First-principles data

An O dopant on a S site in a sheet of SnS₂ (stannic sulfide) (1 in every 24 substituted) was studied in r2SCAN meta-GGA, where its ionization potential equals 7.05 eV.
Within DFT (PBEsol), the (110) face of Sn₄GeSe₅ in I4, #79 (13.1 Å thick) is found to have an ionization potential of 4.31 eV.